Calculated properties

Task: estimate the PBEsol on HSE06 geometries result for La on Hf's site next to Ta on Hf's site in HfO2 in Pca21 (charge -3, spin 1/2, about C1 symmetry, nucleus: O with 1 Ta at 2.05 Å, 2 Hf at 2.07 Å and 1 La at 2.57 Å, 2.05 Å from the atom with the most spin) (remark: the electron may be partly the host's own; the sign means little, as η is near 1).
Answer: quadrupole coupling eQVzz/h of ¹⁷O -1.23 MHz

Q: What does r²SCAN give for an In atom (bonded to 5 O; 2.44 Å from the defect) at an O vacancy (charge +2; the missing O was bonded to 3 In; nearest metals In at 2.2 Å, In at 2.3 Å, In at 2.4 Å, Ga at 3.6 Å and Ga at 3.8 Å) in amorphous In-Ga-O with In:Ga = 3:1 (remark: such values missed their lab check, which had only other elements; a learned potential made the glass; includes a lasting rearrangement of the glass)?
A: The quadrupole coupling C_Q of ¹¹⁵In is 288 MHz and the field-gradient asymmetry η is 0.22.

Task: estimate the r²SCAN on HSE06 geometries result for the complex formed by Mg at the Ga position and a vacant P site in cubic GaP (charge -3, spin 1/2, about Cs symmetry, nucleus: Ga with 4 P at 2.35 to 2.38 Å, 4.17 Å from the atom with the most spin, mean of 2 alike) (remark: the isotropic part lacks core polarization; in a test radical the isotropic part was over 25% off the all-electron value).
Answer: isotropic ⁶⁹Ga hyperfine coupling a 131 MHz and axial ⁶⁹Ga hyperfine coupling b (A∥ = a + 2b) 6.64 MHz

Task: estimate the r²SCAN molecular dynamics result for the recoil ejection of Si(NH2) from the surface of rearranged form of α-cristobalite SiO2(101) with NH2 (kick along the outward normal to the group Si(NH2) as a whole, which has 3 Si-O bonds to the surface and whose Si lies 2.35 Å below the highest atom, 1.63 nm² cell at 0 K) (remark: not checked against measurements; a weaker kick already tears the group apart; the threshold for a recoil of one of its atoms alone could be quite different).
Answer: threshold recoil energy 25.1 eV and ratio of the threshold recoil energy to the frozen-atom removal energy 1.59

Task: estimate the TASK result for a vacant Si site with added H near the interface between amorphous SiO2 and the amorphous InGaZnO4 beneath it (1.8 Å into the amorphous SiO2 from interface 1) (remark: one site in one model; a metastable level in HSE06; the passivant doesn't stay bonded at the defect; the defect moves or rebonds away from this site; includes a wider rearrangement of the stack; an unsure charge correction; the same calculation in HSE06 missed its lab check).
Answer: transition level above valence band of amorphous InGaZnO4 (-1/-2) 2.07 eV and transition level above valence band of amorphous InGaZnO4 (-2/-3) 0.25 eV

Task: estimate the PBE0-D3(BJ)/SMD//B3LYP-D4 result for HBr attack on a Cd(OH)(H2O)2-SH cluster representing CdS with Cd–S bond rupture in aqueous medium (3 further explicit waters, etchant at 1 mol/L, its parts already together, a path on which the metal first binds the new group) (remark: this method missed its lab check; the change with temperature is unreliable; the metal has fewer neighbors than in many solids, so may react far more easily than its film; the metal may hold too few waters; ωB97M-V's barriers on metals are below measured ones).
Answer: log10 of the Eyring rate per bond in s⁻¹ (80 °C, 1 mol/L of preassociated etchant) 3.6

Task: estimate the TASK on r²SCAN geometries result for In2O3 (Ia-3) doped with cerium to 9.5×10²⁰ cm⁻³ (3.12% of the indium sites) (periodic array of neutral dopants, site beside 6 O, at the undoped r2SCAN lattice, site symmetry 2, no spin-orbit coupling) (remark: not checked against measurements; another form is close in energy, and other methods may prefer it; one dopant per cell can't show mixed charge states; dopant states pin the Fermi level, so the carrier count is an estimate).
Answer: number of free electrons per dopant 0.34

Q: What does HSE06 on r²SCAN geometries give for an O atom (bonded to 2 Ga and 2 Zn; 3.05 Å from the defect) at interstitial H (charge -1; as a hydroxyl; nearest metals Ga at 2.4 Å, Ga at 2.6 Å, Zn at 2.7 Å, Ga at 2.8 Å and In at 3.0 Å) in amorphous In-Ga-Zn-O (In:Ga:Zn = 1:4:1) (remark: such values missed their lab check; a learned potential made the glass; it may ionize in a larger cell; metals trap two of the electrons, and in HSE06 such forms are almost never as stable as charge +1)?
A: The quadrupole coupling C_Q of ¹⁷O is 1.48 MHz.